Simulation summary

At the GGA-PBEsol level, cubic Pt (platinum) (Fm-3m) (in shear on (001) along [110], other stresses relaxed) (remark: sensitive to the electronic smearing) shows a true (Cauchy) shear stress when sheared by 1.4% of 0.99 GPa and a true (Cauchy) shear stress when sheared by 3.5% of 2.42 GPa.